Simulation summary

Mo [Im-3m], [221] tensile deformation with full transverse and shear relaxation / r²SCAN (remark: this method missed its lab check; in r2SCAN an instability sets in before the peak) / ideal tensile strength σ_ideal at the first Cauchy stress maximum 34.2 GPa / ideal strength normalized by Young's modulus 0.122
SiC [F-43m], [100] tensile deformation with full transverse and shear relaxation / HSE06 on r2SCAN geometries (remark: the same calculation in r2SCAN missed its lab check) / ideal strength in tension, estimated at the strain where the r2SCAN stress peaks 106.6 GPa
Cu [Fm-3m], [210] tensile deformation with full transverse and shear relaxation / GGA-PBEsol (remark: the same calculation in r2SCAN missed its lab check) / ideal tensile strength σ_ideal at the first Cauchy stress maximum 6.32 GPa
InSb [F-43m], in tension along [110], other stresses relaxed / HSE06 on r2SCAN geometries (remark: the same calculation in r2SCAN missed its lab check) / ideal strength in tension, estimated at the strain where the r2SCAN stress peaks 7.83 GPa